We ran PBEsol on rescaled r²SCAN geometries on an extra H atom in amorphous Ta50N32O18 (in one cell, at the highest saddle of the easiest endless path, with nearby atoms Ta 1.86, Ta 1.93, Ta 1.96 Å away, without zero-point energy) (remark: not checked against measurements; for H in metallic glasses such barriers are mostly above the measured ones; a learned potential made the glass) and found that its energy barrier to permeation per permeating atom measured from gas-phase H<sub>2</sub> is 0.41 eV and its diffusion activation energy E<sub>D</sub> is 1.14 eV.
We ran RPBE on rescaled r²SCAN geometries on an extra O atom in amorphous Ti35Si22N43 (mean over cells, without zero-point energy) (remark: not checked against measurements; for H in metallic glasses such barriers are mostly above the measured ones; a learned potential made the glass) and found that its per-atom activation energy of the permeation coefficient with spin-triplet O<sub>2</sub> gas as the reference is -1.50 eV.
When an excess nitrogen atom in a-Ta<sub>4</sub>N<sub>5</sub> (averaged over supercells, no ZPE correction) is calculated with r²SCAN (remark: not checked against measurements; an unconverged hop may be higher; exchange with the host's own atoms wasn't searched, and may be easier; for H in metallic glasses such barriers are mostly above the measured ones; a learned potential made the glass), the energy barrier to permeation per permeating atom measured from gas-phase N<sub>2</sub> is 1.99 eV.
We ran r²SCAN on an excess hydrogen atom in a-Ta<sub>2</sub>N (individual cell, highest-lying saddle on the easiest path for long-range transport, Ta at 1.80, 1.89, 1.94 Å, zero-point vibrational energy omitted) (remark: not checked against measurements; for H in metallic glasses such barriers are mostly above the measured ones; a learned potential made the glass) and found that its energy barrier to permeation per permeating atom measured from gas-phase H<sub>2</sub> is 0.16 eV and its diffusion activation energy E<sub>D</sub> is 0.82 eV.
When an excess oxygen atom in a-TiSi (in one cell, at the highest saddle of the easiest endless path, with nearby atoms Si 1.71, Ti 1.95, Ti 2.25, Ti 2.26, Ti 2.47 Å away, without zero-point energy) is calculated with r²SCAN (remark: not checked against measurements; for H in metallic glasses such barriers are mostly above the measured ones; a learned potential made the glass), the per-atom activation energy of the permeation coefficient with spin-triplet O<sub>2</sub> gas as the reference is -1.97 eV and the diffusion activation energy E<sub>D</sub> is 2.10 eV.
When an excess hydrogen atom in a-MoN (averaged over supercells, no ZPE correction) is calculated with RPBE on rescaled r²SCAN geometries (remark: not checked against measurements; an unconverged hop may be higher; for H in metallic glasses such barriers are mostly above the measured ones; a learned potential made the glass), the energy barrier to permeation per permeating atom measured from gas-phase H<sub>2</sub> is 1.15 eV and the diffusion activation energy E<sub>D</sub> is 1.29 eV.
When an excess carbon atom in a-TiSi (in one cell, at the highest saddle of the easiest endless path, with nearby atoms Si 1.80, Ti 1.99, Ti 2.12, Ti 2.15 Å away, without zero-point energy) is calculated with PBEsol on rescaled r²SCAN geometries (remark: not checked against measurements; for H in metallic glasses such barriers are mostly above the measured ones; a learned potential made the glass), the activation energy of permeation (per atom, from diamond) is 1.49 eV and the diffusion activation energy E<sub>D</sub> is 2.10 eV.
We ran r²SCAN on an excess carbon atom in a-Ta<sub>2</sub>N (in one cell, at the highest saddle of the easiest endless path, with nearby atoms Ta 2.00, Ta 2.03, Ta 2.18, Ta 2.42 Å away, without zero-point energy) (remark: not checked against measurements; an unconverged hop may be higher; for H in metallic glasses such barriers are mostly above the measured ones; a learned potential made the glass) and found that its activation energy of permeation (per atom, from diamond) is 1.80 eV and its diffusion activation energy E<sub>D</sub> is 2.93 eV.
When an excess hydrogen atom in a-Ti<sub>35</sub>Si<sub>22</sub>N<sub>43</sub> (in one cell, at the highest saddle of the easiest endless path, with nearby atoms N 1.41, Ti 1.82, Ti 2.19 Å away, without zero-point energy) is calculated with PBEsol on rescaled r²SCAN geometries (remark: not checked against measurements; for H in metallic glasses such barriers are mostly above the measured ones; a learned potential made the glass), the energy barrier to permeation per permeating atom measured from gas-phase H<sub>2</sub> is 0.77 eV and the diffusion activation energy E<sub>D</sub> is 1.38 eV.